First-principles data

Formula, Symmetry, System, measured, Functional, Result
chalcopyrite ZnGeN2, -, (001)-plane biaxial strain: +0.5%, unstrained ZnGeN2 (Pna21): band gap 3.4 eV (photoluminescence), HSE06, calculated band gap Eg 3.0 eV
Pt2AuMg3, P4/mmm, at 3 GPa, -, vdW-DF-C09, "near-Fermi-level density of states (DOS, window half-width ≈ 0.2 eV) 0.260 states/eV per atom"
zinc-blende GaN, F-43m, +2.4% biaxial strain in the (110) plane, "unstrained GaN (zincblende, F-43m): band gap 3.23 eV (298 K)", HSE06, calculated band gap Eg 2.6 eV
Sr2ZnCd3Al2Si2, C2, -, -, HSE06, "near-Fermi-level density of states (DOS, window half-width ≈ 0.4 eV) 0.207 states/eV per atom"
InGa2P3, C222, -, -, r2SCAN, enthalpy of formation -0.5 eV per atom
Ge2S3Se, Cm, -, -, LDA, calculated band gap Eg 0.9 eV
RuCd2, I4/mcm, -, -, PBEsol, "near-Fermi-level density of states (DOS, window half-width ≈ 0.4 eV) 0.648 states/eV per atom; frequency of the highest optical mode at Γ in the computed cell 286.2 cm-1; Drude ħω_p (rms average over x, y and z) 5.888 eV; intraband plasma frequency ωp (E ∥ ab) 5.105 eV; Drude plasma energy ħω_p along the c axis 7.203 eV; ρ0λ averaged over transport directions 9.353 10⁻¹⁶ Ω m²"
Ti3Mo5, P4mm, -, -, PBEsol, softest optical mode frequency at q = 0 (negative if unstable) 61.56 cm-1; phonon resistivity ρph perpendicular to c at T = 300 K 25.81 uOhm cm; phonon-limited resistivity along the c axis at 300 K 55.71 uOhm cm; EPC constant λ 0.810; electron mean free path (EMFP) at 300 K 3.912 nm